- NbCoP (P-62m): PBEsol density of states N(E) averaged over approximately EF ± 0.2 eV 0.789 states/eV per atom, Hill shear modulus 123.6 GPa, Hill Young's modulus EH 318.7 GPa, second-order elastic constant C11 405.5 GPa, second-order elastic constant C12 174.3 GPa, second-order elastic constant C13 183.5 GPa
- 6H-barium ruthenate (P6₃/mmc), K replacing Ba (site 1 of 2), 1 in 6: r²SCAN energy of substitution 3.11 eV
- BaCaCu₂Si₂ (P-3m1): vdW-DF3-opt1 (remark: doubtful: it includes the strain energy of another functional's geometry) E_form -0.36 eV atom⁻¹
- BaGaAl (P3m1): r²SCAN+SOC density of states N(E) averaged over approximately EF ± 0.4 eV 0.575 states/eV per atom
- Sc₃Pd₂In₃ (P-62m), Pb replacing In, 1 in 9: r²SCAN energy of substitution 0.25 eV
- Sr₂V₂O₇ (strontium pyrovanadate), (110)-oriented slab, about 12 Å thick (on the ordered crystal's own axes), with Se for the outermost O: PBEsol electron affinity χ 4.17 eV
- Y6C2N (C2/m): PET-MAD-S 1.6 (machine-learned potential) bulk modulus 56 GPa
- Sc₆IrCo₅ (C2/m), Mn replacing Co (site 1 of 3), 1 in 15: PBEsol cell parameter a 4.407 Å, b-axis length 13.19 Å, cell parameter along the c axis 6.171 Å, ⟨d⟩ from the doped site to its 8 NNs 2.722 Å, ΔV/V (per-atom volumes) 0.713 %